At the PBEsol level, uranium vanadium oxide (UV₂O₆) (C2/m, No. 12) shows a volume per atom of 12 A^3/atom. At the r2SCAN level, magnesium antimonide (Mg₁₅Sb) (P-6m2, No. 187) shows a DOS within ~0.4 eV of EF of 0.374 states/eV per atom. At the r2SCAN level, RhAgCu5Ta (P4/mmm) (remark: doubtful: the cells may differ in a second way, such as a distortion that only some of them made, so their differences needn't come from the stated change) shows a DOS within ~0.4 eV of EF of 0.651 states/eV per atom. According to r2SCAN, a thin (110)-oriented layer of magnesium zinc telluride (MgZnTe₂) (t ≈ 11 Å, outermost Te atoms replaced with Se) has a calculated minimum direct band gap of 2.252 eV. At the optPBE-vdW level, the (100) surface of Na2CrO4 (I-42m) (13.8 Å film) shows an electron affinity χ of 4.1 eV. At the HSEsol level, a (100)-oriented surface of gold tin phosphide (AuSn₅P₄) (I4/mmm, No. 139) (thickness t = 5.9 Å) (remark: doubtful: the cells may differ in a second way, such as a distortion that only some of them made, so their differences needn't come from the stated change) shows a work function φ of 4.7 eV. At the PBEsol level, a silicon-on-phosphorus substitution in a sheet of MgPSe₃ (with 12.5% silicon) shows a calculated largest gap near EF of 2.002 eV and a calculated gap between the highest occupied and lowest unoccupied levels of 0.000 eV. At the r2SCAN+rVV10 level, a (110)-oriented surface of Y₂PdAg intermetallic (P4/mmm, No. 123) (thickness t = 14.9 Å) shows a work function φ of 3.3 eV. According to PBEsol, an yttrium-on-niobium substitution in ferroelectric LN (R3c, No. 161) (substituted fraction x = 1/8) has an energy of substitution of 3.8 eV. According to TM, a neutral O vacancy (4-fold site) in SrNbO3 (I4/mcm) (40-atom cell) has a DOS within ~0.4 eV of EF of 0.290 states/eV per atom. According to WC, a tin-on-aluminum substitution (next to 4 Rh and 4 Ru) in Ru₃RhAl₄ intermetallic (P4/mmm, No. 123) (substituted fraction x = 1/16) (remark: doubtful) has a DOS within ~0.4 eV of EF of 0.559 states/eV per atom. At the GAM level, In₂Sn₅ intermetallic (Immm, No. 71) (remark: doubtful: it includes the strain energy of another functional's geometry) shows a formation energy from the elements of 0.1 eV atom⁻¹. At the r2SCAN level, a neutral B-on-Ga antisite (site 1 of 3) in GaBAs2 (P3m1) (48-atom cell, from the pure elements) shows an energy of formation of 0.6 eV. At the HSE06 level, a (010)-oriented surface of yttrium chromium manganese oxide (Y₂CrMnO₆) (P2₁/c, No. 14) (thickness t = 8.5 Å) (remark: not the ground state) shows a specific surface energy of 1.3 J/m2. According to r2SCAN, Se substituting for P (site 2 of 3) in Ga4NP3 (R3m) (1 in 12) has an a of 3.731 Å, a unit-cell parameter c of 36.49 Å, an avg. dopant–NN distance (4 neighbors) of 2.485 Å and a relative change in mean atomic volume of 1.875 %. At the PBEsol level, YZnSbO (100) (P4/nmm, No. 129) (thickness t = 6.1 Å) shows a specific surface energy of 0.9 J/m2. At the MS2 level, a tin-on-germanium substitution in scheelite-type zirconium germanate (substituted fraction x = 1/4) (remark: doubtful: it includes the strain energy of another functional's geometry) shows an energy of substitution of 0.2 eV. At the HSE06 level, a (001)-oriented surface of ZrTi₄ intermetallic (I4/m, No. 87) (thickness t = 8.3 Å) (remark: doubtful: it includes the strain energy of another functional's geometry) shows a specific surface energy of 1.7 J/m2. According to HISS, a (100)-oriented surface of Au₈Al intermetallic (C2/m, No. 12) (thickness t = 17.6 Å) has a calculated band gap of 0.0 eV. At the HSE12 level, tantalum nickel germanide (Ta₂NiGe) (P2₁/m, No. 11) shows a calculated band gap of 0.0 eV. At the AM05 level, the (010) surface of YTaN2O (Pmc21) (18.4 Å film) shows an E_vac − E_VBM of 4.9 eV. According to PET-MAD-S 1.6 (machine-learned potential), the (100) surface of YScGa (P4/nmm) (6.4 Å film) has a specific surface energy of 1.3 J/m2. At the SevenNet-0 (machine-learned potential) level, MgCdSn2O6 (R3) shows a bulk modulus B0 of 132 GPa. At the PBEsol level, a (001) film of ScGe (about 10 Å thick, with Lu for the outermost Sc) shows a DOS within ~0.2 eV of EF of 0.676 states/eV per atom.